r2SCAN with semicore states predicts that an In atom (bonded to 6 O at 2.15 to 2.31 Å) in amorphous InGaZnO_x (In/Ga/Zn molar ratio 2/1/3) (pristine, quenched model 1) (remark: such values missed their lab check, which had only other elements; a learned potential made the glass; the sign means little, as η is near 1) has a ¹¹⁵In quadrupolar coupling constant C_Q of -121 MHz.

r2SCAN with semicore states gives an In atom (bonded to 5 O at 2.09 to 2.27 Å) (the lower in coupling of 2 such) in amorphous InGaZnO_x (In/Ga/Zn molar ratio 2/2/1) (pristine, quenched model 7) (remark: such values missed their lab check, which had only other elements; a learned potential made the glass) a ¹¹⁵In quadrupolar coupling constant C_Q of 162 MHz.

r2SCAN with semicore states predicts that an In atom (bonded to 5 O at 2.02 to 2.55 Å) in am-InGaZnO$_{4}$ (pristine, quenched model 3) (remark: such values missed their lab check, which had only other elements; a learned potential made the glass) has a ¹¹⁵In quadrupolar coupling constant C_Q of -130 MHz.

LAK on r2SCAN geometries gives an In atom (bonded to 5 O; to 6 O without the defect; 2.96 Å from the defect) at interstitial H (charge +1; as a hydroxyl; nearest metals Zn at 2.3 Å, Zn at 2.6 Å, Zn at 2.7 Å, In at 2.8 Å and In at 2.8 Å) in amorphous In-Ga-Zn oxide (In:Ga:Zn = 4:2:3) (remark: such values missed their lab check, which had only other elements; a learned potential made the glass) a ¹¹⁵In quadrupolar coupling constant C_Q of 275 MHz.

r2SCAN predicts that an In atom (bonded to 6 O at 2.12 to 2.34 Å) (the lower in coupling of 2 such) in amorphous In-Zn-O with In:Zn = 1:1 (pristine, quenched model 4) (remark: such values missed their lab check, which had only other elements; a learned potential made the glass) has a ¹¹⁵In quadrupolar coupling constant C_Q of 171 MHz and a quadrupole asymmetry parameter η of 0.67.

r2SCAN gives an In atom (neighbours O at 2.05, 2.11, 2.16 and 2.28 Å; H at 1.88 Å; nearest metal In at 3.10 Å; 1.88 Å from the defect) at an O vacancy holding one H (charge +1; as H on metal; the missing O was bonded to 4 In; nearest metals In at 2.2 Å, In at 2.2 Å, In at 2.4 Å, In at 2.6 Å and In at 3.6 Å) in amorphous In2O3 (remark: such values missed their lab check, which had only other elements; a learned potential made the glass; includes a lasting rearrangement of the glass) a ¹¹⁵In quadrupolar coupling constant C_Q of -195 MHz and a quadrupole asymmetry parameter η of 0.47.

r2SCAN predicts that an In atom (bonded to 6 O at 2.07 to 2.52 Å) in amorphous InGaZnO_x (In/Ga/Zn molar ratio 3/1/2) (pristine, quenched model 4) (remark: such values missed their lab check, which had only other elements; a learned potential made the glass) has a ¹¹⁵In quadrupolar coupling constant C_Q of -246 MHz and a quadrupole asymmetry parameter η of 0.48.

r2SCAN gives an In atom (with a share of the trapped electrons; neighbours O at 2.06, 2.27, 2.27 and 2.65 Å; nearest metal Ga at 2.91 Å; 3.59 Å from the defect) at interstitial H (charge -1; as a hydroxyl; nearest metals Ga at 2.4 Å, Zn at 2.7 Å, Ga at 2.8 Å, Zn at 2.8 Å and Zn at 3.0 Å) in amorphous In-Ga-Zn oxide (In:Ga:Zn = 3:1:1) (remark: such values missed their lab check, which had only other elements; a learned potential made the glass; it may ionize in a larger cell; metals trap two of the electrons, and in HSE06 such forms are almost never as stable as charge +1; includes a lasting rearrangement of the glass) a ¹¹⁵In quadrupolar coupling constant C_Q of -393 MHz and a quadrupole asymmetry parameter η of 0.26.

LAK on r2SCAN geometries gives an In atom (bonded to 5 O at 2.04 to 2.38 Å) in amorphous InGaZnO_x (In/Ga/Zn molar ratio 5/1/3) (pristine, quenched model 2) (remark: such values missed their lab check, which had only other elements; a learned potential made the glass) a ¹¹⁵In quadrupolar coupling constant C_Q of -380 MHz.

HSE06 on r2SCAN geometries gives an In atom (bonded to 6 O at 2.06 to 2.43 Å) in amorphous In-Ga-Zn oxide (In:Ga:Zn = 10:1:1) (defect-free, quenched sample 1) (remark: such values missed their lab check, which had only other elements; a learned potential made the glass) a ¹¹⁵In quadrupolar coupling constant C_Q of -201 MHz.

r2SCAN predicts that an In atom (bonded to 6 O; 3.89 Å from the defect) at an O vacancy (charge 0; the missing O was bonded to 1 In and 3 Ga; nearest metals In at 1.5 Å, Ga at 1.6 Å, Ga at 2.7 Å, Ga at 2.7 Å and Ga at 3.1 Å) in amorphous In-Ga-O with In:Ga = 1:1 (remark: such values missed their lab check, which had only other elements; a learned potential made the glass; includes a lasting rearrangement of the glass) has a ¹¹⁵In quadrupolar coupling constant C_Q of -184 MHz and a quadrupole asymmetry parameter η of 0.70.

LAK on r2SCAN geometries predicts that an In atom (bonded to 5 O at 2.08 to 2.33 Å) in amorphous In-Ga oxide (In:Ga = 2:1) (defect-free, quenched sample 1) (remark: such values missed their lab check, which had only other elements; a learned potential made the glass) has a ¹¹⁵In quadrupolar coupling constant C_Q of -217 MHz.

LAK on r2SCAN geometries predicts that an In atom (bonded to 6 O; 2.54 Å from the defect) at interstitial H (charge -1; as a hydroxyl; nearest metals Ga at 2.5 Å, In at 2.5 Å, Ga at 2.6 Å, Ga at 3.0 Å and Ga at 3.0 Å) in amorphous InGaZnO_x (In/Ga/Zn molar ratio 2/3/1) (remark: such values missed their lab check, which had only other elements; a learned potential made the glass; it may ionize in a larger cell; metals trap two of the electrons, and in HSE06 such forms are almost never as stable as charge +1) has a ¹¹⁵In quadrupolar coupling constant C_Q of 226 MHz.

LAK on r2SCAN geometries predicts that an In atom (neighbours O at 2.01, 2.06, 2.12, 2.25 and 2.29 Å; nearest metal Zn at 3.02 Å; 2.56 Å from the defect) at interstitial H (charge +1; as a hydroxyl; nearest metals Zn at 2.3 Å, In at 2.6 Å, In at 2.7 Å, In at 2.8 Å and In at 2.8 Å) in amorphous In-Zn-O with In:Zn = 2:1 (remark: such values missed their lab check, which had only other elements; a learned potential made the glass) has a ¹¹⁵In quadrupolar coupling constant C_Q of -285 MHz and a quadrupole asymmetry parameter η of 0.32.

r2SCAN with semicore states gives an In atom (bonded to 6 O at 2.09 to 2.29 Å) in amorphous InGaZnO_x (In/Ga/Zn molar ratio 2/1/1) (pristine, quenched model 3) (remark: such values missed their lab check, which had only other elements; a learned potential made the glass) a ¹¹⁵In quadrupolar coupling constant C_Q of -102 MHz.

r2SCAN gives an In atom (bonded to 5 O at 2.09 to 2.27 Å) in amorphous InGaZnO_x (In/Ga/Zn molar ratio 3/2/1) (pristine, quenched model 1) (remark: such values missed their lab check, which had only other elements; a learned potential made the glass) a ¹¹⁵In quadrupolar coupling constant C_Q of 268 MHz and a quadrupole asymmetry parameter η of 0.72.

LAK on r2SCAN geometries predicts that an In atom (bonded to 6 O; 2.81 Å from the defect) at interstitial H (charge +1; as a hydroxyl; nearest metals Zn at 2.4 Å, Zn at 2.6 Å, Zn at 2.6 Å, In at 2.7 Å and In at 2.8 Å) in amorphous In-Zn-O with In:Zn = 1:2 (remark: such values missed their lab check, which had only other elements; a learned potential made the glass) has a ¹¹⁵In quadrupolar coupling constant C_Q of -259 MHz.

HSE06 on r2SCAN geometries gives an In atom (bonded to 5 O; 3.50 Å from the defect) at an O vacancy holding one H (charge +1; as H on metal; the missing O was bonded to 1 In and 2 Ga; nearest metals Ga at 2.1 Å, In at 2.3 Å, Ga at 2.7 Å, Ga at 3.3 Å and In at 3.5 Å) in amorphous In-Ga-O with In:Ga = 3:1 (remark: such values missed their lab check, which had only other elements; a learned potential made the glass) a ¹¹⁵In quadrupolar coupling constant C_Q of -206 MHz.

HSE06 on r2SCAN geometries predicts that an In atom (bonded to 6 O at 2.09 to 2.40 Å) in amorphous In-Ga-Zn oxide (In:Ga:Zn = 4:1:1) (defect-free, quenched sample 4) (remark: such values missed their lab check, which had only other elements; a learned potential made the glass) has a ¹¹⁵In quadrupolar coupling constant C_Q of -222 MHz.

HSE06 on r2SCAN geometries predicts that an In atom (bonded to 5 O; to 6 O without the defect; 2.47 Å from the defect) at an O vacancy holding one H (charge -1; as H on metal; the missing O was bonded to 3 In and 1 Ga; nearest metals Ga at 1.6 Å, In at 2.2 Å, In at 2.4 Å, In at 2.5 Å and Ga at 3.4 Å) in amorphous InGaZnO_x (In/Ga/Zn molar ratio 2/1/2) (remark: such values missed their lab check, which had only other elements; a learned potential made the glass; it may ionize in a larger cell; metals trap two of the electrons, and in HSE06 such forms are almost never as stable as charge +1; includes a lasting rearrangement of the glass; the sign means little, as η is near 1) has a ¹¹⁵In quadrupolar coupling constant C_Q of 181 MHz.

r2SCAN gives an In atom (bonded to 6 O; 2.21 Å from the defect) at an O vacancy (charge +2; the missing O was bonded to 4 In; nearest metals In at 2.2 Å, In at 2.5 Å, In at 2.6 Å, In at 2.6 Å and Zn at 2.9 Å) in amorphous In-Zn-O with In:Zn = 1:3 (remark: such values missed their lab check, which had only other elements; a learned potential made the glass) a ¹¹⁵In quadrupolar coupling constant C_Q of 319 MHz and a quadrupole asymmetry parameter η of 0.33.

r2SCAN with semicore states gives an In atom (bonded to 5 O at 2.04 to 2.29 Å) in amorphous InGaZnO_x (In/Ga/Zn molar ratio 1/1/2) (pristine, quenched model 4) (remark: such values missed their lab check, which had only other elements; a learned potential made the glass) a ¹¹⁵In quadrupolar coupling constant C_Q of 277 MHz.

r2SCAN with semicore states predicts that an In atom (bonded to 6 O at 2.15 to 2.27 Å) in amorphous In-Zn-O with In:Zn = 5:1 (pristine, quenched model 2) (remark: such values missed their lab check, which had only other elements; a learned potential made the glass) has a ¹¹⁵In quadrupolar coupling constant C_Q of 169 MHz.

r2SCAN predicts that an In atom (neighbours O at 2.04, 2.10, 2.17 and 2.33 Å; H at 1.80 and 2.35 Å; nearest metal Zn at 2.98 Å; 1.8 Å from the defect) at an O vacancy holding two H (charge 0; as two H on metals; the missing O was bonded to 3 In; nearest metals In at 2.0 Å, In at 2.3 Å, In at 2.8 Å, Zn at 3.5 Å and Zn at 3.6 Å) in amorphous In-Zn-O with In:Zn = 1:5 (remark: such values missed their lab check, which had only other elements; a learned potential made the glass) has a ¹¹⁵In quadrupolar coupling constant C_Q of 376 MHz and a quadrupole asymmetry parameter η of 0.36.